DFT results

At the PBEsol level, tetragonal Fe₂Ir₂Mn₂AlGa (P4̄m2) shows a ΔH_mix relative to FeIrMnGa (F4̄3m) and FeIrMnAl (F4̄3m) of -1.798 meV/atom.